First-principles data

Q: What does optB88-vdW give for Sb substituting for Au in Nb3Au2 (I4/mmm) (1 in 10) (remark: doubtful: it includes the strain energy of another functional's geometry)?
A: The energy of substitution is 1.0 eV.

Task: estimate the MS1 result for a Rh dopant on a Ti site (Rh<sub>Ti</sub>) (3-fold site) in C<sub>5</sub>Ti<sub>8</sub> (R-3m) (1-in-16 replacement) (remark: doubtful: it includes the strain energy of another functional's geometry).
Answer: energy of substitution 1.1 eV

Q: What does BEEF-vdW give for a Sb dopant on a S site (Sb<sub>S</sub>) in HgIn<sub>4</sub>P<sub>4</sub>S (R3m) (1-in-4 replacement) (remark: doubtful: it includes the strain energy of another functional's geometry)?
A: The energy of substitution is 1.8 eV.

Q: What does r2SCAN+D3(BJ) give for Hg substituting for In in InGaP2 (R-3m) (1 in 8)?
A: The energy of substitution is 0.8 eV.

Task: estimate the DFT (r2SCAN) result for a Zr dopant on a Ca site (Zr<sub>Ca</sub>) in Al<sub>5</sub>CaRh (P4/mmm) (1-in-4 replacement).
Answer: energy of substitution -1.7 eV

Q: What does hybrid DFT (HSE06) give for a Ge dopant on a Sb site (Ge<sub>Sb</sub>) (site 3 of 3) in As<sub>2</sub>Ga<sub>4</sub>InSb<sub>3</sub> (R3m) (1-in-9 replacement) (remark: doubtful: it includes the strain energy of another functional's geometry)?
A: The energy of substitution is 0.9 eV.

Task: estimate the DFT (r2SCAN) result for a Cu dopant on a Pd site (Cu<sub>Pd</sub>) in In<sub>5</sub>PdZr (P4/mmm) (1-in-4 replacement).
Answer: energy of substitution 1.5 eV

Task: estimate the DFT (r2SCAN) result for a S dopant on an O site (S<sub>O</sub>) (next to 2 Ta) in pyrochlore Ca<sub>2</sub>O<sub>7</sub>Ta<sub>2</sub> (1-in-28 replacement).
Answer: energy of substitution 4.7 eV

Q: What does r2SCAN+SOC give for a Li dopant on a Zn site (Li<sub>Zn</sub>) in NbPd<sub>5</sub>Zn (P4/mmm) (1-in-4 replacement)?
A: The energy of substitution is 0.8 eV.

Q: What does BLYP give for a Cs dopant on a Rb site (Cs<sub>Rb</sub>) in HgRb<sub>2</sub>SnTe<sub>4</sub> (I-42m) (1-in-8 replacement) (remark: doubtful: it includes the strain energy of another functional's geometry)?
A: The energy of substitution is -0.1 eV.

Q: What does MACE-MPA-0 (machine-learned potential) give for a La dopant on a Ti site (La<sub>Ti</sub>) in SnTi<sub>3</sub> (Pm-3m) (1-in-24 replacement)?
A: The energy of substitution is 1.2 eV.

Q: What does DFT-LDA give for an Al dopant on a Zn site (Al<sub>Zn</sub>) (site 3 of 4) in SSeZn<sub>2</sub> (Pmc2<sub>1</sub>) (1-in-16 replacement) (remark: doubtful: it includes the strain energy of another functional's geometry)?
A: The energy of substitution is 1.0 eV.

Task: estimate the MS-B86bl result for a Li dopant on a Be site (Li<sub>Be</sub>) in Be<sub>2</sub>Hf (P6/mmm) (1-in-24 replacement).
Answer: energy of substitution 1.8 eV

Q: What does hybrid DFT (HSE06) give for a Co dopant on an Al site (Co<sub>Al</sub>) in AlF<sub>5</sub>H<sub>2</sub>K<sub>2</sub>O (Cmcm) (1-in-4 replacement)?
A: The energy of substitution is 5.7 eV.

Q: What does r2SCAN+D3(BJ)-ATM give for a C dopant on a S site (C<sub>S</sub>) (site 1 of 2) in 4H-SZn (1-in-16 replacement)?
A: The energy of substitution is 6.5 eV.

Task: estimate the rev-vdW-DF2 result for a Sr dopant on a Ba site (Sr<sub>Ba</sub>) (site 2 of 2) in Ba<sub>3</sub>BiO<sub>9</sub>Sc<sub>2</sub> (P-3m1) (1-in-6 replacement) (remark: doubtful: it includes the strain energy of another functional's geometry).
Answer: energy of substitution 0.3 eV